Calculated properties

PET-OMat-S (machine-learned potential) gives a nanosheet of WSSe (+3% uniaxial strain in its plane, at right angles to a shortest lattice vector, other dimensions held) an elastic strain energy of 9.769 meV per atom and a uniaxial stress as force per unit width (positive for tension) of 3.336 N/m.
DFT (PBE) predicts that ordered CdSe0.5Te0.5 (R3m) (+2% biaxial strain in the (0001) plane) has an elastic strain energy of 5.568 meV per atom and an average in-plane normal stress (+ tensile, − compressive) of 1.329 GPa.
PBE+D3(BJ) gives Ga2TeSe (R3m) (-2.25% biaxial strain in the (0001) plane, other dimensions held) an elastic strain energy of 9.757 meV per atom and an average in-plane normal stress (+ tensile, − compressive) of -2.540 GPa.
DFT (PBE) gives ordered Sn0.6Ge0.2Si0.2 (R3m) (-1% biaxial strain in the (0001) plane) (remark: doubtful) an elastic strain energy of 1.922 meV per atom.